Calculated properties

With HSE06 ΔSCF on r2SCAN+rVV10 geometries, we obtain for a Si atom (in SiH3; bonded to 3 H, and to O of the surface) of the adsorbed product of the step O-H* + SiH3(NiPr2) → O-SiH3* + HNiPr2 on SnO<sub>2</sub>(110) (rutile), hydroxylated, with 4.7 terminal OH/nm² and 4.7 bridging OH/nm² (coverage 0.78 per nm²) (remark: not checked against measurements; the product may have lower forms) a Si 2p3/2 XPS chemical shift vs. the Si atom bonded to 3 H and N in the free SiH<sub>3</sub>(NiPr<sub>2</sub>) molecule of -0.28 eV.
Calculations on InAs:Cl (F-43m, [Cl] = 1.1×10²¹ cm⁻³, 6.25% of the As sublattice) (periodic array of neutral dopants, at the undoped r2SCAN+rVV10 lattice, lowest competing form, site symmetry 3m) with r2SCAN meta-GGA (remark: not checked against measurements) yield a ΔE with respect to the energetically preferred structure of site symmetry mm2 of 0.31 eV, an average Cl nearest-neighbor distance of 2.866 Å, a min. NN distance of Cl of 2.739 Å, a max. Cl NN distance of 3.247 Å and an off-centre displacement of chlorine of 1.19 Å.
Calculations on the V_Al–P complex in Ti<sub>2</sub>AlC in P6<sub>3</sub>/mmc, hexagonal (P next to 6 Ti and 6 Al) with r2SCAN meta-GGA (remark: not checked against measurements) yield a ZPE-uncorrected E<sub>bind</sub>(P_i–vacancy) with attraction taken as positive of 3.33 eV and a vacancy trapping energy of interstitial phosphorus with zero-point correction (positive when trapping is favorable) of 3.36 eV.
With r2SCAN+rVV10, we obtain for a surface O atom (bonded to 2 Hf, and to Si of the adsorbate; 0.1 Å below the adsorbate-free surface's top heavy atom) beside reacted SiF4 (split into F3Si (on Hf and O) and F (on Hf)) on fluorinated (001)-oriented m-HfO<sub>2</sub> slab with 7.6 bridge-bonded F atoms per nm² (coverage 0.95 per nm²) (remark: one of several forms of this termination; the surface is metastable, as it has a lower form; other products may be lower) a smallest bonded O–Hf distance of 2.15 Å, a d<sub>max</sub>(O–Hf) of 2.20 Å and an oxygen–silicon bond distance to the adsorbate of 1.60 Å.
Calculations on Ir replacing Si (Ir<sub>Si</sub>) in MoSi<sub>2</sub> in I4/mmm, tetragonal (rich limits set by the pure elements or spontaneous vacancies, ignoring other compounds) with PBEsol on r2SCAN geometries (remark: not checked against measurements; may not be converged with the cell's size) yield a heat of solution of bulk iridium at the Mo-rich limit of 2.29 eV and a heat of solution of bulk iridium at the Si-rich limit of 3.20 eV.
Calculations on Zn adatom at a close-packed Al(100) step with RPBE yield a step attachment energy at the ascending step edge, relative to the terrace (negative if bound to the step) of -0.102 eV.
With HSE06 on r2SCAN geometries, we obtain for an In atom (bonded to 5 O and 1 H; to 5 O without the defect; 2.13 Å from the defect) at interstitial H (charge -1; as H on metal; nearest metals In at 1.8 Å, In at 2.1 Å, In at 2.8 Å, In at 3.1 Å and In at 3.2 Å) in amorphous In-Zn-O with In:Zn = 5:1 (remark: such values missed their lab check, which had only other elements; a learned potential made the glass; usually not the lowest form at this charge) a ¹¹⁵In nuclear quadrupole coupling constant (C_Q) of -51 MHz.
With ωB97X-D3(BJ), we obtain for the gas-phase reaction Ru(EtCp)(dmpd) + SiH(NH2)3 → RuH(EtCp) + Si(NH2)3(CH(C(CH2)(CH3))2) (second reactant: a molecular model of a hydride on nitride; surface modeled: silicon nitride; dmpd: 2,4-dimethylpentadienyl) a first reactant's reacting Ru–C bond length of 2.13 Å, a Mayer bond order in reactant 1 of the Ru–C bond involved in the reaction of 2.96, a net charge on the Ru atom in reactant 1 by Hirshfeld partitioning of 0.34 e, an internuclear distance of the reacting Si–H bond in the second reactant of 1.49 Å, a MBO of the reacting Si–H bond in reactant 2 of 0.95 and a q<sub>Hirshfeld</sub>(Si) in reactant 2 of 0.42 e.
With LC-ωPBE-D3(BJ)/SMD//B3LYP-D4, we obtain for the aqueous cleavage of the Ge-Ge bond of GeH2(GeH3)-GeH3 (a cluster model of germanium) by F⁻ (2 further explicit waters, etchant at 1 mol/L, direct path with no adduct) (remark: this method missed its lab check; no saddle was found, so a constrained structure stands in for it) a Gibbs free energy change ΔG on going from the separated reactants to the second TS (Ge–O bond formation) at 25 °C of 146.9 kJ/mol.
Calculations on dissolved Fe in VN in P-6m2 (rich limits set by the pure elements or spontaneous vacancies, ignoring other compounds) with RPBE on r2SCAN geometries (remark: not checked against measurements) yield an equilibrium activation energy for diffusion by the interstitial mechanism, relative to its most stable site (V-rich limit) of 6.64 eV and an equilibrium activation energy for diffusion by the interstitial mechanism, relative to its most stable site (N-rich limit) of 8.59 eV.
With PBEsol ΔSCF on r2SCAN+rVV10 geometries, we obtain for an I atom (bonded to 4 Ta of the surface; one of 2 alike) of reacted SiH2I2 (split into SiH (on Ta), H (on Ta) and 2 × I (on Ta)) on clean Ta(110) (coverage 0.81 per nm²) (remark: its lab check passed, but had no case like this; other products may be lower) an I 3d5/2 core-level binding energy relative to E<sub>F</sub> (calibrated against one experimental peak) of 620.44 eV.
Calculations on NH<sub>2</sub>NH(ads) → NH<sub>2</sub>(ads) + NH(ads) on Rh(100) with harmonic transition-state theory on optB88-vdW//rev-vdW-DF2 (remark: the same calculation in rev-vdW-DF2 missed its lab check on barriers) yield a log10 of the rate constant of the forward reaction in s⁻¹ at 200 °C of 9.1, a log10 of the rate constant of the forward reaction in s⁻¹ at 300 °C of 9.9, a log10 of the rate constant of the forward reaction in s⁻¹ at 400 °C of 10.5 and a log10 of the site-normalized backward rate constant in s⁻¹ at unit coverages, 300 °C of -5.2.
With ωB97M-V//ωB97X-D3(BJ), we obtain for the gas-phase addition MoO<sub>2</sub>(acac)2 + NH<sub>3</sub> → Mo(NH<sub>2</sub>O)(acac)2(OH) (acac: acetylacetonate) (remark: not checked against measurements) a ΔH‡ (298 K, triplet path, vs. separated reactants) of 279.4 kJ/mol.
Calculations on an N atom (in C9H17N2Zr; bonded to 2 C and Zr; one of 2 alike) of the adsorbed product of the step O-H* + ZrCp(NMe2)3 → O-Zr(C5H5)(NMe2)2* + HNMe2 on hydroxylated α-Al2O3(0001), with 15.3 bridging OH per nm² (coverage 0.73 per nm²) with HSE06 ΔSCF on r2SCAN+rVV10 geometries (remark: not checked against measurements; the product may have lower forms) yield a N 1s core-level binding-energy shift relative to N bonded to 2 C and Zr in gaseous ZrCp(NMe2)3, averaged over 3 such atoms of -1.59 eV.
Calculations on a free-standing (100) slab of polar orthorhombic (Pca21) HfO<sub>2</sub> with 6 cation layers (polar axis c, 1×2 cell, bare, doped with 1 Ta for Hf and 1 N for O per 51 Å² cell, dopants in the middle layers) with r2SCAN+rVV10 (remark: not checked against measurements; the doped film is only metastable) yield an avg. effective CN of Ta of 5.5, an average Ta bond length of 2.003 Å, a mean Ta Bader charge of 2.85 e, an average cation coordination of N of 4, an average N bond length of 2.160 Å and a mean N Bader charge of -1.62 e.
Calculations on a complex of Mn replacing Ga and In replacing Ga (Mn<sub>Ga</sub>–In<sub>Ga</sub>) in wurtzite GaN in P6<sub>3</sub>mc, hexagonal (charge 0, spin 2, about Cs symmetry, nucleus: Ga with 4 N at 1.93 to 1.96 Å, 3.23 Å from the atom with the most spin, mean of 2 alike) with HSE06 hybrid DFT (remark: the isotropic part lacks core polarization) yield a ⁶⁹Ga isotropic hyperfine coupling of 17.8 MHz and an axial hyperfine coupling constant b of ⁶⁹Ga (with A∥ = a + 2b) of 1.34 MHz.